Q: What does r2SCAN+U give for Na4CuO3 (Cc)?
A: The mean free path at which the normalized cumulative κph reaches 0.5 at 300 K in r²SCAN+U BTE calculations is 1.8 nm, the Γ_4ph/Γ_total of heat-carrying phonons at 300 K (r2SCAN+U, BTE) is 25.4 % and the normalised phonon thermal conductivity κph/κph,bulk at grain size d = 50 nm and T = 300 K (r2SCAN+U) is 93.3 %.

Q: What does r2SCAN+U give for CuCrSbO6 (P42nm)?
A: The mean free path at which the normalized cumulative κph reaches 0.5 at 300 K in r²SCAN+U BTE calculations is 46.7 nm and the Γ_4ph/Γ_total of heat-carrying phonons at 300 K (r2SCAN+U, BTE) is 2.9 %.

Task: estimate the r2SCAN+U result for ZnCrP2O7 (P-1).
Answer: mean free path at which the normalized cumulative κph reaches 0.5 at 300 K in r²SCAN+U BTE calculations 9.8 nm, Γ_4ph/Γ_total of heat-carrying phonons at 300 K (r2SCAN+U, BTE) 19.0 % and normalised phonon thermal conductivity κph/κph,bulk at grain size d = 50 nm and T = 300 K (r2SCAN+U) 77 %

Q: What does r2SCAN+U give for ordered inverse spinel Mn2TiO4?
A: The mean free path at which the normalized cumulative κph reaches 0.5 at 300 K in r²SCAN+U BTE calculations is 95.5 nm, the Γ_4ph/Γ_total of heat-carrying phonons at 300 K (r2SCAN+U, BTE) is 6.0 % and the normalised phonon thermal conductivity κph/κph,bulk at grain size d = 50 nm and T = 300 K (r2SCAN+U) is 43.4 %.